First-principles data

At the RPBE + transition-state theory with r2SCAN vibrations level, the Ca adatom on Ca/Si-terminated CrB-type CaSi(001) (ideal cut) (remark: the same calculation in r2SCAN missed its lab check on pure metals' adatoms; this ideal face wouldn't be stable in equilibrium) shows a log10 of the defect diffusivity along [100] in cm²/s at 300 °C of -8.7, a log10 surface mass diffusivity δD [cm³/s], stoichiometric crystal, [100] direction, 100 °C of -27.4, a log10 surface mass diffusivity δD [cm³/s], stoichiometric crystal, [100] direction, 300 °C of -21.6 and a log10 surface mass diffusivity δD [cm³/s], stoichiometric crystal, [100] direction, 400 °C of -19.9.
At the r2SCAN+rVV10//rev-vdW-DF2 level, RuH(PF3)4 surface species on a RuAl(100) slab with aluminum termination (remark: the same calculation in rev-vdW-DF2 missed its lab check; some starts fell apart, so it may be short-lived) shows an E_f (vs. Ru(s), HF(g), PH3(g), H2(g)) of -10.21 eV.
According to B2GP-PLYP-D3(BJ)//ωB97X-D3(BJ), gaseous GeMe3(iPr) (name: isopropyltrimethylgermane) (remark: not checked against measurements) has an IE_v of 9.22 eV and an ionization energy (adiabatic) of 8.19 eV.
At the optB88-vdW//rev-vdW-DF2 level, the reaction ring-C6* → chain-C6* on Al/Sc-terminated Al3Sc(111) (chain-C6: a chain of bare carbon atoms, ring-C6: a ring of bare carbon atoms) (remark: not checked against measurements) shows a ΔE of reaction with adsorbates at infinite separation of 0.72 eV.
According to CCSD(T)//PBE0-D3(BJ), the gas-phase reaction CoI2 → CoI + I (remark: spin-orbit coupling is treated only roughly; a large T1 diagnostic) has a bond dissociation energy at 298 K (as an enthalpy) of 298.7 kJ/mol.
According to PBEsol ΔSCF on HSE06 geometries, an O atom (bonded to 2 Si at 1.62 to 1.63 Å with an angle of 128°; 5.8 Å into the amorphous SiO2 from the interface) in a stack of Si3N4 with an overlayer of SiO2 (model 2) (remark: atoms' shifts narrowly missed their lab check; one small model of the interface) has an O 1s core-electron binding energy shift (ΔCEBE), with the a-SiO2 interior average set to zero of -0.15 eV, a ΔEB(O 1s, initial state) relative to the amorphous SiO2 interior mean of -0.18 eV and a final-state contribution to the O 1s core-level shift relative to the mean line inside the amorphous SiO2 of 0.03 eV.
At the HSE06//r2SCAN+rVV10 level, the reaction 1/2 H2(g) → H(surface) on H-passivated Si(111) slab, one H per top Si atom, with 10.4 H per square nanometre adsorbed on it (1.15 nm^2 surface supercell) (remark: r2SCAN+rVV10 missed its lab check on metals; a rebuilt layer, which a real surface needn't reach) shows an average reaction energy from zero to this coverage of 0.07 eV and a mean ΔE_rxn from 6.9 nm⁻² up to this coverage of -0.07 eV.
According to rev-vdW-DF2//r2SCAN+rVV10, the reaction Al(NH2)3* → Al vacancy + Al(NH2)3(g) at a top Al atom (originally bonded to 5 F) on five-coordinate site of α-AlF3(01-12) (1.92 nm^2 surface supercell) (remark: not checked against measurements; a state may be metastable) has an energy change on desorption of the etch product of 4.98 eV.